Computed values

| formula | symmetry | theory | computed bandgap energy [eV] |
|---|---|---|---|
| Li3MnPu2S6 | C2/m | HSE06 | 0.2 |
| Cs4Os2OCl10 | Pbca | HSE06 | 1.8 |
| PbPu(HF2)2F4 | C2/m | HSE06 | 3.3 |
| Cu2CrTi3(PO4)6 | R3 | r²SCAN+U | 0.0 |
| Y6SiSe5 | C2/m | HSE06 | 0.0 |
| GdIrBr6 | C2 | HSE06 | 3.0 |
| Ag2AlGeTe4 | Pmn21 | HSE06 | 0.0 |
| GaSnF5 | Immm | r²SCAN | 3.5 |